Within ωB97X-D3(BJ), the gas-phase proton-transfer reaction MoO<sub>2</sub>(NH<sub>2</sub>)Br + NH<sub>3</sub> → MoO<sub>2</sub>(NH<sub>2</sub>)<sub>2</sub> + HBr is found to have a Mo-Br distance (reacting bond in the first reactant) of 2.41 Å, a Mo-Br Mayer bond order (reacting bond in the first reactant) of 0.97, a Hirshfeld charge on the Mo in the first reactant of 0.88 e, a H-N distance (reacting bond in the second reactant) of 1.01 Å and a H-N Mayer bond order (reacting bond in the second reactant) of 1.00.

Within ωB97X-D3(BJ), the precursor complex in the gas-phase ligand metathesis of MoBr<sub>4</sub> with BCl<sub>3</sub> giving MoBr<sub>3</sub>Cl and BBrCl<sub>2</sub> (triplet) is found to have a Mo-Br distance (bond that the reaction breaks) of 2.37 Å, a Mo-Br Mayer bond order (bond that the reaction breaks) of 1.13, a B-Cl distance (bond that the reaction breaks) of 1.74 Å, a B-Cl Mayer bond order (bond that the reaction breaks) of 1.28, a Mo-Cl distance (bond that the reaction forms) of 3.73 Å and a Mo-Cl Mayer bond order (bond that the reaction forms) of 0.04.

gas-phase ligand exchange between MoH(O)<sub>2</sub>Br and SiH<sub>4</sub> to form MoH<sub>2</sub>(O)<sub>2</sub> and SiH<sub>3</sub>Br was studied in ωB97X-D3(BJ), where its Mo-Br distance (reacting bond in the first reactant) equals 2.39 Å, its Mo-Br Mayer bond order (reacting bond in the first reactant) equals 1.03, its Hirshfeld charge on the Mo in the first reactant equals 0.83 e, its Si-H distance (reacting bond in the second reactant) equals 1.48 Å, its Si-H Mayer bond order (reacting bond in the second reactant) equals 0.96 and its Hirshfeld charge on the Si in the second reactant equals 0.29 e.